Simulation summary

PET-OMAD-S (machine-learned potential) gives tetragonal LuNi2B2C (I4/mmm) (+3.6% biaxial strain in the (110) plane) a strain energy per atom of 32.16 meV atom⁻¹ and a mean in-plane stress σ∥ (positive = tensile) of 13.29 GPa.

SevenNet-0 (machine-learned potential) gives orthorhombic magnesium zinc oxide MgZn2O3 (Imm2) (+2.4% uniaxial strain along [001]) a strain energy per atom of 1.259 meV atom⁻¹ and a uniaxial stress (+ tensile, − compressive) of 1.423 GPa.

PBE+D3(BJ) predicts that trigonal Sb2STe2 (P3m1) (-2.4% biaxial strain in the (0001) plane) has a strain energy per atom of 8.951 meV atom⁻¹ and a mean in-plane stress σ∥ (positive = tensile) of -2.086 GPa.

PBE predicts that tetragonal potassium bismuth niobium oxide K3BiNb2O9 (P4mm) (+1.2% biaxial strain in the (001) plane) (remark: doubtful) has a strain energy per atom of 3.805 meV atom⁻¹.

vdW-DF-C09 gives hexagonal ordered InSe0.5S0.5 (P-6m2) (+2% biaxial strain in the (0001) plane, other dimensions held) a strain energy per atom of 6.235 meV atom⁻¹ and a mean in-plane stress σ∥ (positive = tensile) of 1.741 GPa.

PBEsol+D3(BJ) gives rutile GeO2 (P4_2/mnm) (+2% uniaxial strain along [100], other dimensions held) a strain energy per atom of 3.533 meV atom⁻¹ and a uniaxial stress (+ tensile, − compressive) of 5.969 GPa.

optB88-vdW predicts that rhombohedral tin lead silicide SnPbSi6 (R3m) (-1% biaxial strain in the (0001) plane) has a strain energy per atom of 2.356 meV atom⁻¹ and a mean in-plane stress σ∥ (positive = tensile) of -1.591 GPa.

LDA predicts that trigonal HfSSe (P3m1) (+3% biaxial strain in the (0001) plane, other dimensions held) has a strain energy per atom of 19.05 meV atom⁻¹ and a mean in-plane stress σ∥ (positive = tensile) of 4.346 GPa.

MACE-MPA-0 (machine-learned potential) gives tetragonal intermetallic Fe6Co6PtNi (P4mm) (-1.5% uniaxial strain along [100]) a strain energy per atom of 1.154 meV atom⁻¹ and a uniaxial stress (+ tensile, − compressive) of -2.106 GPa.

PBEsol predicts that In4PSb3 (Pmm2) (+3.6% uniaxial strain along [001]) has a strain energy per atom of 5.426 meV atom⁻¹ and a uniaxial stress (+ tensile, − compressive) of 1.559 GPa.

LDA predicts that orthorhombic CuBiSCl2 (Cmcm) (+2% uniaxial strain along [100], other dimensions held) has a strain energy per atom of 1.983 meV atom⁻¹ and a uniaxial stress (+ tensile, − compressive) of 1.539 GPa.

PET-OMAD-S (machine-learned potential) predicts that calcite-type InBO3 (-4.5% biaxial strain in the (10-10) plane) has a strain energy per atom of 34.64 meV atom⁻¹ and a mean in-plane stress σ∥ (positive = tensile) of -11.99 GPa.

CHGNet 0.3.0+D3(BJ) (machine-learned potential) gives nantokite (CuCl) (+1.5% biaxial strain in the (110) plane, other dimensions held) a strain energy per atom of 3.237 meV atom⁻¹ and a mean in-plane stress σ∥ (positive = tensile) of 1.630 GPa.

PBE+D3(BJ) predicts that WMoS4 (P-6m2) (+1% biaxial strain in the (0001) plane) has a strain energy per atom of 2.907 meV atom⁻¹ and a mean in-plane stress σ∥ (positive = tensile) of 2.829 GPa.

SevenNet-l3i5 (machine-learned potential) predicts that orthorhombic NiSi (Pnma) (-0.5% biaxial strain in the (001) plane) has a strain energy per atom of 0.409 meV atom⁻¹ and a mean in-plane stress σ∥ (positive = tensile) of -1.076 GPa.

PET-OMat-S (machine-learned potential) gives orthorhombic intermetallic LaNiGa2 (Cmmm) (+1.2% uniaxial strain along [010]) a strain energy per atom of 0.983 meV atom⁻¹ and a uniaxial stress (+ tensile, − compressive) of 1.300 GPa.

SCAN gives an ultrathin sheet of Sb2S3 (-1% biaxial strain in its plane) a strain energy per atom of 2.468 meV atom⁻¹ and a mean in-plane stress (σxx + σyy)/2 (negative in compression) of -1.114 N/m.

GFN1-xTB (tight binding) gives hexagonal GaN (+2.4% biaxial strain in the (11-20) plane) a strain energy per atom of 8.960 meV atom⁻¹ and a mean in-plane stress σ∥ (positive = tensile) of 4.466 GPa.

MACE-MPA-0 (machine-learned potential) gives rhombohedral ordered PbZr0.6Ti0.4O3 (R3m) (+2.4% biaxial strain in the (0001) plane) a strain energy per atom of 12.86 meV atom⁻¹ and a mean in-plane stress σ∥ (positive = tensile) of 5.769 GPa.

r2SCAN gives monoclinic HfGe2Si3N8 (C2) (-1% biaxial strain in the (001) plane) a strain energy per atom of 3.077 meV atom⁻¹ and a mean in-plane stress σ∥ (positive = tensile) of -4.244 GPa.

SevenNet-l3i5+D3(BJ) (machine-learned potential) gives triclinic ordered ZnSn0.25Ge0.25Si0.5N2 (P1) (-3% uniaxial strain along [100], other dimensions held) a strain energy per atom of 10.98 meV atom⁻¹ and a uniaxial stress (+ tensile, − compressive) of -10.36 GPa.

PBEsol predicts that hexagonal LiO (P6_3/mmc) (+0.5% uniaxial strain along [11-20]) has a strain energy per atom of 0.020 meV atom⁻¹ and a uniaxial stress (+ tensile, − compressive) of 0.762 GPa.

PBEsol gives wurtzite GaAs (P63mc) (+0.75% biaxial strain in the (0001) plane) a strain energy per atom of 1.279 meV atom⁻¹ and a mean in-plane stress σ∥ (positive = tensile) of 1.194 GPa.

PET-OMat-S (machine-learned potential) predicts that rhombohedral In2NAs (R3m) (-3% biaxial strain in the (0001) plane) has a strain energy per atom of 14.32 meV atom⁻¹ and a mean in-plane stress σ∥ (positive = tensile) of -3.540 GPa.

MACE-MPA-0 (machine-learned potential) gives EuO (Fm-3m) (+0.5% uniaxial strain along [111]) a strain energy per atom of 0.194 meV atom⁻¹ and a uniaxial stress (+ tensile, − compressive) of 0.750 GPa.

PBEsol gives cubic scandium titanium nitride Sc3TiN4 (Pm-3m) (+3% uniaxial strain along [111]) a strain energy per atom of 12.54 meV atom⁻¹ and a uniaxial stress (+ tensile, − compressive) of 12.74 GPa.

SevenNet-l3i5 (machine-learned potential) predicts that Fe5Co3 (Im-3m) (-0.8% biaxial strain in the (001) plane) has a strain energy per atom of 0.068 meV atom⁻¹ and a mean in-plane stress σ∥ (positive = tensile) of -0.056 GPa.

PBEsol gives cubic platinum nickel silicide PtNiSi (F-43m) (+1.5% biaxial strain in the (110) plane) (remark: doubtful) a strain energy per atom of 3.987 meV atom⁻¹.

MACE-MPA-0 (machine-learned potential) gives KAsO2 (Pbcm) (+1% biaxial strain in the (100) plane) a strain energy per atom of 0.987 meV atom⁻¹ and a mean in-plane stress σ∥ (positive = tensile) of 0.791 GPa.

PET-MAD-S 1.6 (machine-learned potential) gives AgIn2 (R3m) (+1.5% uniaxial strain along [11-20], other dimensions held) a strain energy per atom of 0.774 meV atom⁻¹ and a uniaxial stress (+ tensile, − compressive) of 0.711 GPa.

r2SCAN+D3(BJ) gives GeBr4 (P21/c) (+1.5% biaxial strain in the (001) plane) a strain energy per atom of 0.530 meV atom⁻¹ and a mean in-plane stress σ∥ (positive = tensile) of 0.206 GPa.

PET-OMat-S (machine-learned potential) predicts that Zr5CN4 (R-3m) (+0.8% biaxial strain in the (10-10) plane) has a strain energy per atom of 2.128 meV atom⁻¹ and a mean in-plane stress σ∥ (positive = tensile) of 3.429 GPa.